Computed values

crystal, case, theory, remark, result
surface reaction CH₂CH* + O* ⟶ CH₂C* + OH* on the W(110) slab, -, r²SCAN+rVV10//rev-vdW-DF2, not checked against measurements, reaction energy (each species adsorbed separately) 1.10 eV
otherwise clean Si(001)-2×1, "reaction I* + H* → HI(g) (recombinative desorption) at the two atoms of one dimer (Si-I and Si-H), 2.36 nm² cell", r²SCAN+rVV10, not checked against measurements, reaction energy (to the separated products) 3.04 eV
TiF₄ + SiCl₃ → TiF₃ + SiCl₃F reaction with all species adsorbed on Si-terminated TiSi₂(111) in the C54 structure, -, RPBE//rev-vdW-DF2, this method puts whole depositions too far uphill, reaction energy (each species adsorbed separately) 0.17 eV
dissociation step *Ru(PF₂)₂ → *Ru(PF₂) + *PF₂ on the (0001) facet of Ru, -, rev-vdW-DF2, this method puts whole depositions too far uphill, reaction energy (each species adsorbed separately) 0.17 eV
hydroxylated wurtzite ZnO(0001) (5.6 bridging OH/nm²), "reaction SiMe3(NMe2) → SiMe3* + NMe2* (SiMe3(NMe2) = (dimethylamino)trimethylsilane), lateral cell area: 1.08 nm²", optB88-vdW//r²SCAN+rVV10, not checked against measurements; other bonds change too; the polar slab has an unscreened field, "reaction energy (from the separated reactants to the adsorbed products, with the surface annealed) -1.82 eV"
amorphous phase of HfO₂, "reaction Hf-O + HBr → Hf-Br + H-O of one molecule with one Hf-O bond, one bond chosen for a low-lying TS, d(Hf–O) = 2.21 Å, ∠Hf–O–Hf = 93° and 122° from this bond, 7 O on the attacked Hf, 3 Hf on the leaving O", rev-vdW-DF2 on r²SCAN+rVV10 geometries, the same calculation in r2SCAN+rVV10 missed its lab check on reaction energies; a learned potential made the glass; other bonds change too; the search is unsure in glasses with a metal; the molecule splits at another bond first; the attacked bond doesn't fully break, "reaction energy (from the free gas and the empty glass, negative if favourable) 1.37 eV"
"hydroxylated monoclinic ZrO2(-111), with 4.5 bridging OH per nm²", "reaction OH* + BuPO3H2 → O2P(OH)Bu* + H2O (BuPO3H2 = butylphosphonic acid), 1.33 nm² cell", rev-vdW-DF2//r²SCAN+rVV10, not checked against measurements, reaction energy (from the separated reactants to the adsorbed products) -2.58 eV; reaction energy (from the separated reactants to the separated products) -1.35 eV; desorption energy of the gaseous product 1.22 eV
decomposition of surface-bound SiH₂Cl₂ to SiHCl₂* and H* on Ru/Si-terminated CsCl-type RuSi (110), -, optB88-vdW//rev-vdW-DF2, not checked against measurements, reaction energy (each species adsorbed separately) -0.08 eV
"cleavage of hydrogen from surface-bound CH₃CH₂CHC, with CH₃CHCHC and H both staying adsorbed, on NbSi₂(101̄2) terminated by silicon", -, r²SCAN+rVV10//rev-vdW-DF2, not checked against measurements, reaction energy (each species adsorbed separately) -0.36 eV
clean (110) surface of molybdenum, "reaction benzaldehyde → C7H5O* + H* (by C-H scission), lateral cell area: 1.12 nm²", r²SCAN+rVV10, not checked against measurements, "reaction energy (from the separated reactants to the adsorbed products, with the surface annealed) -4.93 eV"
decomposition of surface-bound CHCHC to surface-bound CHC and CH on silicon-terminated tetragonal WSi₂(112), -, RPBE//rev-vdW-DF2, not checked against measurements; the surface itself rearranges, reaction energy (each species adsorbed separately) 0.29 eV
"cleavage of chlorine from surface-bound Al(C₂H₅)Cl₂, with Al(C₂H₅)Cl and Cl both staying adsorbed, on Al₃Ta(110) terminated by aluminum", -, optB88-vdW//rev-vdW-DF2, this method puts whole depositions too far uphill, reaction energy (each species adsorbed separately) 0.49 eV
N loss from adsorbed CH₃N to give CH₃* and N* on β-Mo₂N(001) with Mo/N termination, -, RPBE//rev-vdW-DF2, not checked against measurements, reaction energy (each species adsorbed separately) -0.20 eV
"otherwise H-covered Si0.5Ge0.5(001)-2×1, strained to the lattice of Si (−2.0%)", "reaction Ge2H6(g) → GeH3* + GeH3* (dissociative adsorption; GeH3 goes to the Si atom and GeH3 to the Ge atom) at the two atoms of one dimer (bare Si and bare Ge), 2.36 nm² cell", RPBE//r²SCAN+rVV10, not checked against measurements; one random arrangement of the alloy; other bonds change too; the product isn't quite the equation's, reaction energy (from the separated reactants to the product) -0.11 eV
wurtzite CoO(0001) with 5.7 bridging OH per nm² (a model of cobalt's native oxide), "reaction O-H* + HfCl4 → O-HfCl3* + HCl at a full inhibitor layer of butanethiol (bound by BuSH + OH* → C4H9S* + H2O; 5.7 per nm²), less one molecule per cell,, 1.40 nm² cell", optB88-vdW//r²SCAN+rVV10, not checked against measurements; this method nearly closes the oxide's gap, reaction energy (from the separated reactants to the separated products) -0.05 eV
"O-transfer step from adsorbed OC(O)CFO to the Cu(111) surface, OC(O)CFO* → CFC(O)O* + O*", -, optB88-vdW//rev-vdW-DF2, not checked against measurements, reaction energy (each species adsorbed separately) 1.83 eV
amorphous phase of InGaZnO₄, "reaction In-O + H2O → In-OH + H-O of one molecule with one In-O bond, one In–O bond (2.12 Å, chosen for a low saddle-point energy), In under attack 6-fold coordinated by O, leaving O shared by 1 Zn and 2 In at 116° and 138° to the bond", r²SCAN on r²SCAN+rVV10 geometries, the same calculation in r2SCAN+rVV10 missed its lab check on reaction energies; a learned potential made the glass; other bonds change too; the search is unsure in glasses with a metal; the attacked bond doesn't fully break, "reaction energy (from the free gas and the empty glass, negative if favourable) -0.25 eV"
the reaction CH2NH2* → CH2NH* + H* on Si-terminated hexagonal MoSi2(10-11), -, rev-vdW-DF2, not checked against measurements; the surface itself rearranges, reaction energy (each species adsorbed separately) -0.44 eV
the reaction Al(CH3)Cl* → Al(CH3)* + Cl* on Al/Rh-terminated RhAl(110), -, RPBE//rev-vdW-DF2, this method puts whole depositions too far uphill, reaction energy (each species adsorbed separately) 0.04 eV
SiI₂N(C(CH₃)(NCH(CH₃)₂))(CH(CH₃)₂)* → iPr-amd* + SiI₂* on the Ni-terminated δ-Ni₂Si(100) surface (axes b < a < c), "iPr-amd: N,N'-diisopropylacetamidinate", RPBE//rev-vdW-DF2, not checked against measurements; a bond is so stretched that an adsorbate may be little more than its pieces, reaction energy (each species adsorbed separately) -0.74 eV
amorphous Si₃₆F₈O₆₈ representing fluorosilicate glass (SiOF) with 7 at.% F, "reaction Si-F + HBr → Si-Br + HF of one molecule with one Si-F bond, F bound to 1 Si is displaced from Si with 1 F and 3 O ligands, at a single representative 1.57 Å bond", PBE0-D3(BJ) on r²SCAN+rVV10 geometries, the same calculation in r2SCAN+rVV10 missed its lab check on reaction energies; the glass is a bond-switching model, "reaction energy (from the free gas and the empty glass, with the by-product removed to the gas, negative if favourable) 0.63 eV"
hydrogenated amorphous silicon carbonitride (SiCN:H) with 39% H (modelled as Si36N22C28H54), "reaction Si-H + H2O → Si-OH + H2 of one molecule with one Si-H bond, at one 1.48 Å bond picked for a low product, with the attacked Si bonded to 2 H, 1 N and 1 C, and the leaving H to 1 Si", r²SCAN+rVV10, this method missed its lab check on reaction energies; the glass is a bond-switching model, "reaction energy (from the free gas and the empty glass, with the by-product removed to the gas, negative if favourable) -1.28 eV"
amorphous phase of Ta₃N₅, "reaction Ta-N + HF → Ta-F + H-N of one molecule with one Ta-N bond, lowest value found among bonds of this type", PBE0-D3(BJ) on r²SCAN+rVV10 geometries, the same calculation in r2SCAN+rVV10 missed its lab check on reaction energies; a learned potential made the glass; the search is unsure in glasses with a metal; the attacked bond doesn't fully break, "reaction energy (from the free gas and the empty glass, negative if favourable) -1.86 eV"
the reaction CH2OH* → CHOH* + H* on Al/Ir-terminated IrAl(110), -, RPBE//rev-vdW-DF2, not checked against measurements, reaction energy (each species adsorbed separately) -0.37 eV